{"compound": "2H-molybdenum(IV) sulfide", "system": "interstitial O atom", "method": "r2SCAN+rVV10 with HSE06 band edges", "remark": "a further charge may be stable; a lower state may be missing", "sole stable charge state [e]": 0.00}
{"compound": "AlSb", "space_group": "F-43m", "system": "In on Al's site", "method": "DD-RSH-CAM", "sole stable charge state [e]": 0.00}